Simulation summary

Crystal; Symmetry; Case; Functional; Result
Cd2 Hg1 Mg2 Te5; Cm, #8; P incorporated on the Te sublattice (P_Te) (next to 2 Hg and 2 Mg), 1 in 15; DFT-r2SCAN; "lattice parameter a 7.904 Å; b 22.90 Å; lattice constant c 4.587 Å; mean distance between the dopant and its 4 nearest neighbours 2.491 Å; relative change in volume per atom -2.197 %"
C1 Ge5 Si2; Pm, #6; As incorporated on the Ge sublattice (As_Ge) (site 3 of 5), 1 in 20; DFT-r2SCAN; "lattice parameter a 6.533 Å; b 3.848 Å; lattice constant c 6.558 Å; mean distance between the dopant and its 4 nearest neighbours 2.530 Å; relative change in volume per atom 1.079 %"
Ba2 Cu1 O7 Si2; P-421m, #113; Cl incorporated on the O sublattice (Cl_O) (site 1 of 3), 1 in 28; DFT-r2SCAN; "lattice parameter a 8.409 Å; lattice constant c 5.354 Å; mean distance between the dopant and its 2 nearest neighbours 2.264 Å; relative change in volume per atom 3.234 %"
Cl2 Mg1 O8; P21/c, #14; -; DFT-HSE06; "lattice parameter a 4.940 Å; b 8.451 Å; lattice constant c 8.047 Å"
Cd1 F6 Rb2 Zn1; Fm-3m, #225; In incorporated on the Cd sublattice (In_Cd), 1 in 4; DFT-r2SCAN; "lattice parameter a 8.555 Å; mean distance between the dopant and its 6 nearest neighbours 2.249 Å; relative change in volume per atom 1.052 %"
ZrFe3B2; P6/mmm; -; DFT-PBEsol; "lattice parameter a 4.845 Å; lattice constant c 3.028 Å; crystal density 7.562 g/cc; mean nearest-neighbour (NN) spacing 2.184 Å; average bond length from Fe to its 4 closest atoms 2.061 Å"
Cu3Sn; P63/mmc; -; DFT-r2SCAN; "lattice parameter a 5.520 Å; lattice constant c 4.259 Å"
Cd4 Hg1 S2 Se3; P1, #1; -; DFT-r2SCAN; "lattice parameter a 4.273 Å; b 6.034 Å; lattice constant c 11.30 Å"
IrInO4; P2/c; -; DFT-r2SCAN; "lattice parameter a 4.607 Å; b 5.753 Å; lattice constant c 5.322 Å"
Pd1 Pt2 Si4; R-3m, #166; Ir incorporated on the Pt sublattice (Ir_Pt), 1 in 8; DFT-r2SCAN; "lattice parameter a 3.844 Å; lattice constant c 26.01 Å; mean distance between the dopant and its 8 nearest neighbours 2.477 Å; relative change in volume per atom -0.405 %"
Bi4 S2 Sb2 Te7; P1, #1; -; rVV10; "lattice parameter a 4.356 Å; b 11.33 Å; lattice constant c 11.57 Å; crystal density 6.736 g/cc; mean nearest-neighbour (NN) spacing 3.018 Å; average interlayer distance d 10.14 Å"
Mo1 Ru3 Ti4; P4/mmm, #123; Nb incorporated on the Ti sublattice (Nb_Ti) (next to 8 Ru), 1 in 16; DFT-r2SCAN; "lattice parameter a 3.083 Å; lattice constant c 12.48 Å; mean distance between the dopant and its 8 nearest neighbours 2.673 Å; relative change in volume per atom 0.624 %"
wurtzite BP; -; -; DFT-r2SCAN; "lattice parameter a 3.191 Å; lattice constant c 5.296 Å"
Sr2Pt3GaSi4; C222; -; DFT-r2SCAN; "lattice parameter a 6.032 Å; b 6.052 Å; lattice constant c 10.14 Å"
Ba4IrO6; R-3c; Cs substituting for Ba (8-fold site), 1 in 16; DFT-r2SCAN; "lattice parameter a 10.30 Å; lattice constant c 12.66 Å; mean distance between the dopant and its 8 nearest neighbours 2.981 Å; relative change in volume per atom 1.531 %"
Cu3 Ge2 Sr1; P63/mmc, #194; Ag incorporated on the Cu sublattice (Ag_Cu) (7-fold site), 1 in 18; DFT-r2SCAN; "lattice parameter a 4.141 Å; lattice constant c 14.49 Å; mean distance between the dopant and its 7 nearest neighbours 2.648 Å; relative change in volume per atom 1.265 %"